Computed values

r²SCAN+rVV10 on r²SCAN geometries gives cleavage fracture on (11-22) planes in hexagonal aluminum nitride (AlN) (P6_3mc) (wurtzite structure, a corrugated cut whose sides interlock by 0.31 Å, with Al outermost on one side and N on the other) (remark: not checked against measurements; this cut was chosen for its relaxed work, and a flat one may break fewer bonds) a σ_max of the rigid traction–separation curve (estimated at the r²SCAN peak position) of 60.8 GPa.

r²SCAN+rVV10 on r²SCAN geometries gives cleavage fracture on (100) planes in cubic boron phosphide (BP) (F-43m) (cut between atomic planes 1.13 Å apart, with P outermost on one side and B on the other) (remark: not checked against measurements) a σ_max of the rigid traction–separation curve (estimated at the r²SCAN peak position) of 71.7 GPa.